First-principles data

crystal & space group & case & functional & remark & result \\
\hline
reaction RuCp2* → Ru(Cp)* + (Cp)* on Ru(0001) precovered with 3.8 NH per nm² & - & 1.59 nm² cell & RPBE//rev-vdW-DF2 & the saddle is mainly another motion than the bond's breaking & energy of the activated complex relative to the reactant in the gas phase 2.61 eV \\
P2O5-SiO2 glass with an atomic ratio Si:P of 8:1 (model composition Si32P4O74) & - & reaction Si-O + HF → Si-F + H-O of one molecule with one Si-O bond, at one 1.61 Å bond picked as typical, with the attacked Si bonded to 4 O, and the leaving O to 2 Si at an angle of 162° to the bond & r²SCAN+rVV10 & this method missed its lab check on reaction energies; the glass is a bond-switching model & ΔG_r (T = 25 °C, p_i = 1 bar for every gas) 0.23 eV; ΔG_r (T = 400 °C, p_i = 1 bar for every gas) 0.81 eV; ΔG_r (T = 900 °C, p_i = 1 bar for every gas) 1.55 eV \\
a shorted capacitor of wurtzite Al0.67Sc0.33N (0001) between Al(111) electrodes & - & 8 cation planes thick, ordered alloy with zigzag chains of the rarer cation, fcc Al strained to fit the film, abrupt single-domain model, with 1/3 N added for each outermost cation at its top interface, polarized away from the top interface & RPBE on r²SCAN+rVV10 geometries & not checked against measurements; an electrode reconstructed; an electrode reconstructed in the reference capacitor; includes any change in the interface's reconstruction & energy change on adding nitrogen to the stoichiometric interface from N2 at 0 K, no correction applied -1.95 eV per N added \\
model SiOCH: methylated a-SiO2, 2.8 Si-CH3 nm⁻², 1.4 OH nm⁻² & - & diethyl sulfide adsorbed, 1.45 nm² cell, gas at 10 Pa & transition-state theory on rev-vdW-DF2//r²SCAN+rVV10 & not checked against measurements; one patch of a glass that a learned potential made; the slab may have a lower form & common logarithm of the fraction of sites occupied by the intact molecule at equilibrium at 250 °C, disregarding reactions -6.4 \\
RuCl4* → RuCl3* + Cl* on the Al-terminated RuAl(100) surface & - & - & r²SCAN+rVV10//rev-vdW-DF2 & the same calculation in rev-vdW-DF2 missed its lab check; may be bound too weakly, as this method favours another spin & activation energy from the adsorbed reactant 0.57 eV; energy of the activated complex relative to the reactant in the gas phase -6.47 eV \\
bare Mo(110) & - & reaction Ru(EtCp)2 → C14H17Ru* + H* (by C-H scission; Ru(EtCp)2 = bis(ethylcyclopentadienyl)ruthenium), 1.12 nm² cell & rev-vdW-DF2//r²SCAN+rVV10 & r2SCAN+rVV10 missed its lab check on barriers; crowded by its periodic images & apparent activation energy relative to the separated reactants -2.70 eV \\
the aqueous oxidation of the Ge-Si bond of Ge(SiH3)(OH)2-SiH3 (a cluster model of SiGe) by H2O2 & - & 2 further explicit waters, etchant at 1 mol/L, an alternative to the lowest path found, multistep oxidation & ωB97M-V/SMD//B3LYP-D4 & this method missed its lab check; ωB97M-V's barriers for Ge and SiGe are far above those from measured etch rates & activation free energy at 25 °C (largest rise from the reactants or any earlier minimum) 86.2 kJ mol⁻¹ \\
m-hafnium oxide & - & mercury dopant on a hafnium site, net spin 0 μB at charge +2 and 1 μB at charge +1 & HISS + one-dimensional multiphonon theory with HSE06 coupling & the host also self-traps holes; such values missed their lab check badly, and real capture can be far faster & direct multiphonon hole capture cross-section at room temperature, charge state +1 6.4e-18 cm² \\
monoclinic (P21/c) ZrO2 with Ta on 3.12% of the cation sites and N on 1.56% of the anion sites & - & stress-free, one quasi-random Zr31TaO63N cell & DFT-LDA & not checked against measurements & mean electronic dielectric constant 5.39 \\
reaction PbH(g) → Pb(g) + H(g) & - & - & CCSD(T)//ωB97X-D3(BJ) & not checked against measurements; an atom's spin-orbit lowering may be too small & BDE at 0 K 1.94 eV \\
rearranged OH-terminated amorphous InGaZnO4 after adsorption of 1.7 HF/nm² & - & reaction HF(g) → HF(surface, split or whole), 1.16 nm² cell & rev-vdW-DF2//r²SCAN+rVV10 & not checked against measurements; a rebuilt layer, which a real surface needn't reach; one patch of a glass that a learned potential made & mean energy of reaction for building up this coverage from zero -1.37 eV; mean energy of reaction for raising the coverage from 0.9 per nm² to this value -1.45 eV \\
amorphous Ga-Zn oxide (Ga:Zn = 1:1) & - & Ga atom (bonded to 4 O; 3.56 Å from the defect) at interstitial H (charge -1; as H on metal; nearest metals Zn at 1.7 Å, Zn at 1.9 Å, Ga at 2.4 Å, Ga at 3.2 Å and Zn at 3.3 Å) & r2SCAN meta-GGA & not checked against measurements; a learned potential made the glass; usually not the lowest form at this charge; without the cell's charged background, about 0.2 eV higher per unit of positive charge; with the core hole its sign may differ & initial-state Ga 1s core-level shift (CLS) from the mean Ga binding energy in the defect-free film -0.39 eV; initial-state chemical shift of the Ga 1s XPS binding energy from the same atom's defect-free value -0.07 eV \\
copper & Fm-3m & Cl_Cu–P_Cu defect pair, 108-site supercell, 3.65 Å apart, on lattice sites 3.57 Å apart, sharing 4 host neighbours & r2SCAN meta-GGA & - & shortest P-Cu interatomic distance 2.51 Å; displacement of P from the ideal lattice site 0.03 Å \\
ZnTe & F-43m & S on Te's site & r²SCAN+rVV10 & - & QTAIM charge of the S atom with the defect in the 0 charge state -0.96 e \\
SiCl2(ads) → SiCl(ads) + Cl(ads) on C54-TiSi2(131) (Si/Ti termination, a < b < c) & - & - & rev-vdW-DF2 & this method missed its lab check & activation energy from the adsorbed reactant 0.01 eV; energy of the activated complex relative to the reactant in the gas phase -3.41 eV \\
free pair of neutral calcium and rubidium atoms & - & lowest electronic state found & scalar-relativistic r²SCAN & - & highest occupied molecular orbital energy at a separation of 2 Å -1.72 eV; highest occupied molecular orbital energy at a separation of 2.2 Å -2.09 eV; highest occupied molecular orbital energy at a separation of 2.4 Å -2.26 eV; highest occupied molecular orbital energy at a separation of 2.6 Å -2.27 eV; highest occupied molecular orbital energy at a separation of 2.8 Å -2.20 eV; highest occupied molecular orbital energy at a separation of 3 Å -2.10 eV \\
Zr2Ni12P7 & P-6 & r2SCAN structure & LAK + Boltzmann transport with a constant mean free path & the same calculation in r2SCAN missed its lab check; the mean Hall coefficient's sign depends on the scattering that is assumed; so anisotropic that a polycrystal's value can lie far from the mean & initial slope dρ_H/dB of the ordinary Hall resistivity for B ∥ a at 295 K (negative if electron-like) 3.87 ×10⁻¹⁰ m³/C; ordinary weak-field Hall coefficient at 295 K with the field along the c axis (negative for electron-like carriers) -15.0 ×10⁻¹⁰ m³/C; ordinary Hall coefficient R_0 in the weak-field limit at 295 K, averaged over directions (negative for electron-like carriers) -2.43 ×10⁻¹⁰ m³/C \\
Al-doped t-ZrO2 (P42/nmc) with 6.25% cation substitution, 1.56% charge-compensating and 3.12% uncompensated O vacancies per O site & - & stress-free, one quasi-random Zr30Al2O61 cell & DFT-LDA & the same calculation in r2SCAN+rVV10 missed its lab check & ε_r^S (static, mean) 36.9; smallest principal static relative permittivity, strain-clamped 23.0; intermediate principal value of the clamped static dielectric tensor 40.4; highest principal component of the static clamped-strain permittivity 47.2 \\
BN & F-43m & in tension along [111], other stresses relaxed & r2SCAN meta-GGA & on a k-mesh that may miss the band edges & calculated band-gap energy at 0% tensile elongation 4.98 eV; calculated band-gap energy at 1% tensile elongation 4.96 eV; calculated band-gap energy at 2.5% tensile elongation 4.91 eV; calculated band-gap energy at 5% tensile elongation 4.85 eV; calculated band-gap energy at 7.5% tensile elongation 4.82 eV; calculated band-gap energy at 8.8% tensile elongation 4.72 eV \\
rhodium aluminide & Pm-3m & free-standing [110] nanowire (d = 1.52 nm), 58 atoms per repeat, as Al29Rh29 & PBEsol on rescaled r²SCAN geometries & not checked against measurements & energy ΔE above the bulk crystalline phase (T = 0 K) 0.561 eV per atom; excess energy per unit nominal surface area at 0 K 2.60 J/m^2 \\
β-Si3N4(0001) surface with 6.0 NH2 and 6.0 NH groups per nm² & - & surface N atom (bonded to 2 H and Si, and to Hf of the adsorbate; level with the adsorbate-free surface's top heavy atom) beside intact adsorbed HfF4, coverage 0.67 per nm² & HSE06 ΔSCF on r²SCAN+rVV10 geometries & its lab check passed, but had no case like this & nitrogen 1s ionisation energy referred to the adsorbate-free surface's vacuum level after calibration against a single measured line 403.29 eV; binding energy offset of the nitrogen 1s photoemission peak from the substrate's own peak 2.86 eV \\
*CH2 + *O → *CH + *OH on W(110) & - & - & harmonic transition-state theory on RPBE//rev-vdW-DF2 & - & log10(k_f/s⁻¹) at 200 °C, per site at unit coverages 1.1; log10(k_f/s⁻¹) at 300 °C, per site at unit coverages 3.2; log10(k_f/s⁻¹) at 400 °C, per site at unit coverages 4.7; log₁₀(k_−1/s⁻¹), reverse step, per site with θ = 1 for each reacting adsorbate, T = 300 °C 6.7 \\
gas-phase dissociative electron attachment e⁻ + Mo(EtCp)2H → Mo(EtCp)H + EtCp⁻ & - & - & B2GP-PLYP-D3(BJ)//ωB97X-D3(BJ) & not checked against measurements; a ground state's spin is unsure & thermochemical threshold E_th(0 K) 3.56 eV \\
reaction 8 Mo(s) + Zn(C2H5)2(g) → 4 Mo2C(s) + Zn(s) + 5 H2(g) & - & - & r²SCAN+rVV10//rev-vdW-DF2 & this method missed its lab check, putting depositions too far uphill & ΔE_elec of reaction -1.35 eV; Δ_rG at 200 °C, p_i = 1 bar for every gas -4.37 eV; Δ_rG at 300 °C, p_i = 1 bar for every gas -4.78 eV; Δ_rG at 400 °C, p_i = 1 bar for every gas -5.20 eV \\